First-principles data

At the transition-state theory on rev-vdW-DF2//r2SCAN+rVV10 level, the reaction O-H* + Ru(tmm)(CO)3 → O-Ru(CO)3(tmm·H)* (Ru(tmm)(CO)3 = tricarbonyl(trimethylenemethane)ruthenium) on aminated m-HfO2(001) slab carrying bridge-bonded NH2 (3.8 nm⁻²) and bridge-bonded OH (3.8 nm⁻²) (1.06 nm² supercell, gas pressure 10 Pa) (remark: this method missed its lab check on sticking probabilities; a lower path may exist; a lower, reacted state exists; crowded by its periodic images; the slab has a lower form; with estimated vibrations) shows a log10 of the rate constant of the reaction from the adsorbed state in s⁻¹ (250 °C) of -10.0. According to transition-state theory on rev-vdW-DF2//r2SCAN+rVV10, the reaction O-[C3H9Si]* + Si(NCO)4 → O-Si(NCO)3* + [C3H9Si]NCO at a full inhibitor layer of (dimethylamino)trimethylsilane (bound by SiMe3(NMe2) + H* → SiC3H9* + C2H7N; 2.8 per nm²), less one molecule per cell, on a-SiO2 with a surface OH coverage of 4.1 per nm² (1.45 nm² supercell, gas pressure 10 Pa) (remark: not checked against measurements; one patch of a glass that a learned potential made; the slab has a lower form; with estimated vibrations) has a log10 of the rate constant of the reaction from the adsorbed state in s⁻¹ (250 °C) of -11.9.